Crystal	Space group	System	Functional	Remark	Result
Al₇InN₈	Cm	Ru_{In}, an ordered alloy	hybrid DFT (HSE06)	less sure for a partly filled d or f shell; the host's gap may be too narrow	transition level above valence band (-1/-2) 4.22 eV; transition level below conduction band (-1/-2) 0.33 eV
gaseous MoF5(OH)	-	name: pentafluoro(hydroxo)molybdenum	ωB97M-V without VV10//ωB97X-D3(BJ)	not checked against measurements	mean static electronic polarizability 7.93 Å³
the hcp Ru(0001) / Al-terminated θ-CuAl2(110) junction	-	listed from the bottom up, matched at 13:4 surface cells, strained by up to 0.8%, each crystal's close-packed rows turned from the last one's by 14°	LAK + Landauer transport	the same calculation in r2SCAN missed its lab check on sharp joins of pure metals; an idealized interface; may not be converged	specific resistance 1.40 fΩ m²; mean electron reflection probability (incident from the lower Ru) 73.9 %; mean electron reflection probability (incident from the upper CuAl2) 50.1 %; Landauer conductance per area 0.4433 ×10¹⁵ S/m²
ZnTe	F4̄3m	Pᵢ, with the pure elements as reservoirs	rev-vdW-DF2 with HSE06 band edges	a lower state may be missing; not checked against measurements	formation energy with Fermi level in mid gap 2.71 eV; most stable charge with Fermi level in mid gap -1 e
wurtzite AlN alloyed with Zn and Si at 25% and 25% of the cation sites, respectively	-	stress-free, one quasi-random Al24Zn12Si12N48 cell	r²SCAN+rVV10	-	volume per cation site 20.76 Å³; c/a ratio 1.617; mean internal parameter u 0.3780
amorphous oxide with a metal composition of In:Ga:Zn = 3:2:1	-	O atom (bonded to 3 In; 3.61 Å from the defect) at interstitial H (charge -1; as H on metal; nearest metals Zn at 1.8 Å, In at 1.9 Å, Ga at 2.9 Å, Zn at 3.1 Å and In at 3.1 Å)	DFT (r2SCAN)	such values missed their lab check; a learned potential made the glass; usually not the lowest form at this charge	quadrupole coupling C_Q of ¹⁷O 5.55 MHz; field-gradient asymmetry η 0.79
gaseous Al(N(CH3)2)Cl2	-	-	PBE0-D3(BJ)	-	dipole moment 2.26 D; HOMO energy -6.86 eV; calculated HOMO-LUMO gap 6.00 eV; zero-point energy 225.8 kJ/mol; standard entropy at 298 K 379 J/(mol K)
the reaction N2H4* → 2 NH2* on Ir(111) precovered with 3.9 NH per nm²	-	1.03 nm² cell	harmonic transition-state theory on r²SCAN+rVV10//rev-vdW-DF2	the same calculation in rev-vdW-DF2 missed its lab check on clean surfaces' barriers; the layer has a lower arrangement that the search missed; the search may have missed a lower arrangement of the layer	log10 of the forward rate constant in s⁻¹ (200 °C) 8.6; log10 of the forward rate constant in s⁻¹ (300 °C) 9.2; log10 of the forward rate constant in s⁻¹ (400 °C) 9.6; log10 of the backward rate constant in s⁻¹ (300 °C, per site at unit coverages) 1.3
gaseous GeF4(NHMe2)	-	name: (dimethylamine)tetrafluorogermanium	ωB97M-V//ωB97X-D3(BJ)	not checked against measurements	vertical ionization energy 11.88 eV; adiabatic ionization energy (the cation is in loosely held pieces) 8.92 eV; adiabatic electron affinity (the anion is in loosely held pieces) 0.86 eV; anion vertical detachment energy (the anion is in loosely held pieces) 4.06 eV
amorphous InGaZnO₄	-	O atom (bonded to 1 In, 1 Ga and 1 Zn; to 1 In, 1 Ga and 2 Zn without the defect; 2.64 Å from the defect) at an O vacancy (charge +2; the missing O was bonded to 2 Ga and 1 Zn; nearest metals Ga at 2.1 Å, Zn at 2.2 Å, Ga at 2.6 Å, Zn at 3.0 Å and In at 3.2 Å)	HSE06 on r²SCAN geometries	such values missed their lab check; a learned potential made the glass	quadrupole coupling C_Q of ¹⁷O 3.57 MHz
SiMe3(NHSiMe3) adsorbed on TiN(111), with a full layer of NH in the places of the next N	-	coverage 0.68 per nm², intact	vdW-DF2	not checked against measurements; an idealized termination	adsorption energy (negative if bound) -0.63 eV
amorphous In-Zn-O with In:Zn = 1:3	-	O atom (neighbours Zn at 1.90 Å (which has 4 O), Zn at 1.92 Å (4 O), Zn at 2.01 Å (4 O), In at 2.36 Å (6 O); H at 2.27 Å; 2.27 Å from the defect) at interstitial H (charge -1; as H on metal; nearest metals Zn at 1.6 Å, Zn at 1.7 Å, In at 2.7 Å, Zn at 2.7 Å and In at 2.8 Å)	HSE06 ΔSCF on r²SCAN geometries	not checked against measurements; a learned potential made the glass; usually not the lowest form at this charge; without the cell's charged background, about 0.2 eV higher per unit of positive charge	core-level O 1s binding-energy shift (relative to its element's mean in the defect-free film) -0.23 eV
a 3-atom Rh cluster on a free monolayer of MoS2, with one top S in 16 missing	-	unreacted with the surface	r²SCAN+rVV10	this method missed its lab check	energy of the heaped or upright form less the flat-lying form 1.86 eV
the aqueous cleavage of the Si-N bond of Si(NH2)2F-NHSiH3 (a cluster model of silicon nitride) by HF2⁻ with NH4⁺	-	3 further explicit waters, etchant at 1 mol/L, its parts already together, associative path	B3LYP-D4/C-PCM	this method missed its lab check; probably overstates the barrier, as another protonated group would leave first; another path, with a much lower barrier, may be taken instead; ωB97M-V's Si-N barriers are far below those from measured etch rates	Gibbs energy rise at 25 °C (between the two points that set ωB97M-V's barrier) 53.4 kJ/mol
C	Fd-3m	Ge migration by the interstitial mechanism, path: the lowest for long-range travel, charge 0	hybrid DFT (HSE06)	a change of spin could lower the barrier; the same calculation in r2SCAN missed its lab check	lowest principal value of the saddle's elastic dipole less the ground state's orientation average (positive if it expands the crystal) -41.2 eV; middle principal value of the saddle's elastic dipole less the ground state's orientation average (positive if it expands the crystal) 13.9 eV; highest principal value of the saddle's elastic dipole less the ground state's orientation average (positive if it expands the crystal) 37.3 eV
bare (0001) face of ruthenium	-	reaction HfCp(NMe2)3 → C11H22HfN3* + H* (by C-H scission; HfCp(NMe2)3 = (cyclopentadienyl)tris(dimethylamido)hafnium) at a full inhibitor layer of ethanol (bound by EtOH → C2H5O* + ½ H2; 5.7 per nm²), less one molecule per cell,, 1.57 nm² cell, gas at 10 Pa	transition-state theory on rev-vdW-DF2//r²SCAN+rVV10	not checked against measurements; an unconfirmed saddle; the inhibitors move aside, over an unknown barrier; with estimated vibrations	log10 of the rate constant of the reaction from the adsorbed state in s⁻¹ (250 °C) -1.1
rutile TiO₂/ZrO₂ (100) superlattice	-	1 and 3 cation planes in turn, stress-free, space group P2, the ideal rutile cell's axes	DFT (LDA)	not checked against measurements; the cell is polar, so this may be a frozen ferroelectric's response; undoped rutile TiO2 comes out much too soft	ionic polarization from formal charges 13.1 μC/cm²
reaction Zr(CH3NCH2)(N(CH3)2)3* → Zr(N(CH3)2)3* + CH3NCH2* on Si-terminated ZrSi2(021) (axes c < a < b)	-	-	RPBE//rev-vdW-DF2	this method puts whole depositions too far uphill	reaction energy (each species adsorbed separately) -0.07 eV
SiH3(NMe2) adsorbed on bare RuAl(110)	-	coverage 1.00 per nm², intact	r²SCAN+rVV10	at best metastable, as a reacted form is lower in r2SCAN+rVV10	deformation energy of the surface 0.14 eV; deformation energy of the adsorbate 0.23 eV; interaction energy of the deformed adsorbate and surface -1.52 eV; nonlocal dispersion term of the adsorption energy -0.45 eV
rock-salt MgO	-	(111) film clamped to the lattice of TiN, space group Fm-3m	DFT-PBEsol	not checked against measurements; functionals give different space groups	strain energy relative to the stress-free cell 0.1 meV per formula unit; mean in-plane stress (positive if tensile) -0.7 GPa; imposed biaxial strain (positive if tensile) -0.16 %
the gas-phase reaction ZnEtCl → ZnCl + Et	-	-	a collision-limit estimate on ωB97M(2)//PBE0-D3(BJ)	not checked against measurements	log10 of an upper bound on the high-pressure rate constant in s⁻¹ (200 °C) -13.7; log10 of an upper bound on the high-pressure rate constant in s⁻¹ (300 °C) -8.0; log10 of an upper bound on the high-pressure rate constant in s⁻¹ (400 °C) -4.1
BC adsorbed on Si-terminated TaSi2(10-12)	-	-	rev-vdW-DF2	-	net Bader charge on the adsorbate -2.02 e; work function change on adsorption (one adsorbate per 1.53 nm²) 0.03 eV; highest harmonic wavenumber of the adsorbate 1070 cm-1
(Al, H) co-doped rutile TiO₂ (2 Ti-site Al and 2 interstitial H in 8 f.u.)	-	lowest arrangement found, stress-free, space group P1	HSE06 on r²SCAN+rVV10 geometries	not checked against measurements	calculated band gap 4.03 eV
cubic GaAs	-	-	DFT (r2SCAN)	-	distance from Ga to As (the 4 nearest As) 2.46 Å; stretching force constant between Ga and As (the 4 nearest As) 5.9 eV/Å²